Simulation summary

| compound | symmetry | system | theory | remark | result |
|---|---|---|---|---|---|
| AlNbAs2Br2 | - | sheet, -0.8% biaxial strain in its plane | MACE-MPA-0+D3(BJ) (machine-learned potential) | - | energy relative to the unstrained structure 0.446 meV per atom; avg. in-plane σ2D (tension > 0) -0.250 N/m |
| AlGa6Sb7 | Imm2, orthorhombic | ε_biax = -0.5% in the (001) plane | r2SCAN meta-GGA | - | energy relative to the unstrained structure 0.468 meV per atom; average in-plane stress (tensile positive) -0.470 GPa |
| ZrTi2N3 | P-3m1 | -3% biaxial strain in the (0001) plane | PET-MAD-S 1.6 (machine-learned potential) | - | energy relative to the unstrained structure 23.17 meV per atom; average in-plane stress (tensile positive) -12.48 GPa |
| rhombohedral AlLaO3 | - | ε_biax = +1% in the (11-20) plane | CHGNet 0.3.0+D3(BJ) (machine-learned potential) | - | energy relative to the unstrained structure 2.163 meV per atom; average in-plane stress (tensile positive) 3.230 GPa |
| 4H-SiC | P6_3mc, hexagonal | strained +1.2% in shear between [11-20] and [1-100] | GGA-PBE | - | energy relative to the unstrained structure 0.915 meV per atom; shear stress component 2.346 GPa |
| ordered Hf0.25Ti0.75O2 | Cm, monoclinic | (100) biaxial strain, ε∥ = +2%, ε⊥ = 0 | PET-OMAD-S (machine-learned potential) | doubtful | energy relative to the unstrained structure 11.69 meV per atom; average in-plane stress (tensile positive) 7.187 GPa |
| BiTe | P-3m1 | +3% shear strain between [0001] and [1-100] | MACE-MPA-0+D3(BJ) (machine-learned potential) | - | energy relative to the unstrained structure 2.620 meV per atom; shear stress component 0.823 GPa |
| TaWC2 | P3m1 | -2.4% uniaxial strain along [1-100] | GGA-PBE | doubtful | energy relative to the unstrained structure 2.806 meV per atom |
| ZnCa4O5 | I4/mmm, tetragonal | -1.5% uniaxial strain parallel to [001] | PET-MAD-S 1.6+D3(BJ) (machine-learned potential) | - | energy relative to the unstrained structure 2.032 meV per atom; applied uniaxial stress (σ > 0 for tension) -3.474 GPa |
| Ru2CeSi2 | I4/mmm, tetragonal | -2% uniaxial strain parallel to [100] | PET-OMat-S (machine-learned potential) | - | energy relative to the unstrained structure 3.320 meV per atom; applied uniaxial stress (σ > 0 for tension) -3.053 GPa |
| LiBGeO4 | I-4, tetragonal | strained +1.5% in shear between [110] and [001] | MACE-MPA-0+D3(BJ) (machine-learned potential) | - | energy relative to the unstrained structure 0.512 meV per atom; shear stress component 1.078 GPa |
| ordered Ge1.5Si1.5N4 | C2, monoclinic | ε_biax = +3% in the (100) plane | GGA-PBEsol | - | energy relative to the unstrained structure 17.47 meV per atom; average in-plane stress (tensile positive) 9.082 GPa |
| KLaSn2O6 | P4/mmm | +3% uniaxial strain along [001], other dimensions held | GGA-PBEsol | - | energy relative to the unstrained structure 9.759 meV per atom; applied uniaxial stress (σ > 0 for tension) 7.766 GPa |
| demicheleite-(I) (BiSI) | Pnma, orthorhombic | +1.5% uniaxial strain parallel to [010] | PBE+D3(BJ) | - | energy relative to the unstrained structure 0.879 meV per atom; applied uniaxial stress (σ > 0 for tension) 0.623 GPa |
| ordered Zr0.5Ti0.5O2 | C2/m, monoclinic | ε_biax = -1.5% in the (001) plane | rigid-ion Morse (force field) | - | energy relative to the unstrained structure 6.828 meV per atom; average in-plane stress (tensile positive) -5.778 GPa |
| NbAlO4 | Cmmm, orthorhombic | ε_biax = +1.6% in the (010) plane | MACE-MPA-0 (machine-learned potential) | - | energy relative to the unstrained structure 7.895 meV per atom; average in-plane stress (tensile positive) 7.222 GPa |